DFT results

When CuAu-ordered copper aluminum diselenide is calculated with PBEsol (remark: without LO-TO splitting), the highest phonon wavenumber at q = 0 (without LO–TO splitting) is 383 cm⁻¹.
When Co3Pt3Ru3Ta2V (P-1, #2) is calculated with r2SCAN+rVV10, the DOS within ~0.4 eV of EF is 0.666 states/eV per atom and the excess enthalpy over a mechanical mixture of Pmmm VRuCoPt and Pmmm TaRuCoPt is 11.44 meV atom⁻¹.
When zinc-blende beryllium sulfide (F-43m, #216) (under biaxial strain of -1.5% in the (111) plane, other dimensions fixed) is calculated with WC, the strain energy is 5.706 meV atom⁻¹ and the average of the two in-plane principal stresses (tension taken as positive) is -3.990 GPa.
We ran r2SCAN on L12 niobium trialuminide (remark: without LO-TO splitting) and found that its highest phonon wavenumber at q = 0 (without LO–TO splitting) is 352 cm⁻¹.
We ran rSCAN on 2H-TaS2 (P63/mmc) (+3% biaxial strain in the (0001) plane, other dimensions held) and found that its calculated bandgap is 0.00 eV.
Experimentally, BaTiS3 (hexagonal, P63cm) has a band gap of 0.3 eV (approximate value). We ran r2SCANh on barium titanium sulfide (BaTiS3) (R-3c, #167) and found that its calculated bandgap is 0.74 eV.
Experimentally, NiO (Fm-3m) has a bulk modulus of 189 GPa. We ran r2SCAN on NiO (P42/mmc) and found that its bulk modulus K is 215 GPa.
We ran PET-OMat-S (machine-learned potential) on HgGa4Sb4Te (R3m) (-2% uniaxial strain along [11-20]) (remark: without LO-TO splitting) and found that its highest phonon wavenumber at q = 0 (without LO–TO splitting) is 211 cm⁻¹.
We ran PBEsol on InLa7 (Fm-3m, #225) (+4.5% uniaxial deformation along [110], cell otherwise fixed) and found that its average nearest-neighbor distance ⟨dNN⟩ is 3.550 Å, its shortest center-to-vertex distance in the La coordination polyhedron is 3.550 Å and its largest La–ligand distance in the first coordination shell is 3.710 Å.
We ran PET-MAD-S 1.6 (machine-learned potential) on GaAl4N5 (I-4) (at 5 GPa) and found that its volume per atom is 10.4 Å^3/atom.
When S4Se2TiV2 (P-3m1, #164) is calculated with vdW-DF2, the volume per atom is 21.5 Å^3/atom.
We ran rVV10 on SeTe3TiZr (P3m1, #156) and found that its calculated bandgap is 0.00 eV.
We ran r2SCAN+rVV10 on Al2WZn (I-4m2, #119) (+1% (001) biaxial strain) and found that its calculated bandgap is 0.00 eV.
We ran WC on AlV3 (P4/mmm, #123) and found that its volume per atom is 13.7 Å^3/atom.
When Al2In3P5 (I-4m2, #119) (under biaxial strain of +2% in the (001) plane, other dimensions fixed) is calculated with r2SCAN, the average nearest-neighbor distance ⟨dNN⟩ is 2.500 Å, the shortest center-to-vertex distance in the In coordination polyhedron is 2.566 Å and the largest In–ligand distance in the first coordination shell is 2.576 Å.
When Pt2RhSc (P4/mmm, #123) is calculated with optB88-vdW (remark: without LO-TO splitting), the highest phonon wavenumber at q = 0 (without LO–TO splitting) is 230 cm⁻¹.